DFT results

Crystal; System; Theory; Remark; F height above the topmost atoms of the clean surface [Å]; F offset from the lattice site [Å]; Distance from the fluorine atom to its nearest silicon neighbor [Å]; AIM atomic charge q_F [e]; Maximum host-atom displacement Δr_max [Å]
F in place of one Ti atom 1.8 Å below the Si-terminated C54-TiSi2(111) surface; axes a < b < c, F relaxes off the site; rev-vdW-DF2; "the clean surface is partly reconstructed; metastable, as the impurity lies lower away from the site"; 0.03; 2.40; 1.76; -0.89; 1.02